* O monovacancy near the interface of Al$_2$O$_3$-capped, In-terminated InP(001), 0.1 Å into the amorphous Al2O3 from interface 1, the upper cation-terminated (001) face of InP against Al2O3, at a site bonded to 1 Al + 2 In: HISS (remark: one site in one model; shallow levels aren't counted; includes a wider rearrangement of the stack; a lower structure may be missing) stable defect charge at E$_F$ − E$_V$ = 0, with E$_V$ that of InP 2 e, thermodynamically stable charge state at E$_F$ = E$_{CBM}$ in InP 0.00 e
* In dangling bond (backed by two P and one O) with Si in place of the In near the interface of HfO2 on In-terminated InP(001), bottom cation-terminated (001) InP/HfO$_2$ interface #2, site 1.0 Å into InP: TASK (remark: one site in one model; shallow levels aren't counted) stable defect charge at E$_F$ − E$_V$ = 0, with E$_V$ that of InP 2 e, thermodynamically stable charge state at E$_F$ = E$_{CBM}$ in InP 0.00 e